[r2SCAN] Li5Ni2H13 (Cm): computed smallest direct gap = 2.39 eV
[r2SCAN] eitelite Na2Mg(CO3)2: computed smallest direct gap = 5.37 eV
[r2SCAN] Li3FeP2 (Pn-3m): computed smallest direct gap = 0.71 eV
[HSE06] Li4TiO4 (P-43m): computed smallest direct gap = 6.38 eV
[r2SCAN+U] NaMnVO4 (Cmcm): computed smallest direct gap = 2.78 eV
[HSEsol] KNa2Sb (Fm-3m): computed smallest direct gap = 1.45 eV, calculated density = 3.06 g/cm3, E_compound − E_competing phases = -7 meV/atom [experiment: band gap = 1.0 eV (cubic, AlCu2Mn type, p-type)]
[r2SCANh] LiAlS2 (Pmc21): computed smallest direct gap = 4.54 eV, calculated density = 2.07 g/cm3, E_compound − E_competing phases = 12 meV/atom
[r2SCAN] Ba3Cr2S6 (R-3m): computed smallest direct gap = 1.83 eV
[r2SCAN] ZnBe2WN4 (P-42m): computed smallest direct gap = 2.94 eV, computed electronic band gap E_g with SOC included = 2.72 eV
[HSE06] InSe (I-4): computed smallest direct gap = 1.61 eV [experiment: InSe (rhombohedral, R3m): smallest direct gap = 1.35 eV]
[HSE06] TaTe2Br6 (P-1): computed smallest direct gap = 1.43 eV
[HSE06] PtI2 (P41212): computed smallest direct gap = 1.73 eV
[HSE06] Mg2ZnWO6 (R3): computed smallest direct gap = 4.65 eV
[HSE06] BaTa2O6 (Pbam): computed smallest direct gap = 5.08 eV [experiment: BaTa2O6 (tetragonal, P4/mbm): band gap = 3.8 eV]
[HSE06] MgV2O5 (Cmcm): computed smallest direct gap = 3.86 eV
[HSE06] Ba2HfSe4 (Cmce): computed smallest direct gap = 1.79 eV